{"compound": "Rh(acac)(CO)2 adsorbed on Rh(211) precovered with 7.9 O per nm²", "system": "1.78 nm² cell, acac: acetylacetonate", "method": "rev-vdW-DF2", "remark": "the surface itself rearranges", "shortest Rh(adsorbate)–Rh(surface) bond length [Å]": 2.90, "nearest surface Rh distance from adsorbate C [Å]": 2.28, "largest C-C bond length inside the adsorbate [Å]": 1.50, "longest rhodium-oxygen bond length in the adsorbate [Å]": 2.06, "longest carbon-oxygen bond length in the adsorbate [Å]": 1.27, "Rh–C bond length in the adsorbate [Å]": 1.86}